Simulation summary

InZnCo4Mn2 [P4/mmm]; HSE06 (remark: doubtful: it includes the strain energy of another functional's geometry); energy of mixing ΔE_mix (reference states: MnCo2Zn and MnCo2In, both in space group Fm-3m) 7.387 meV/atom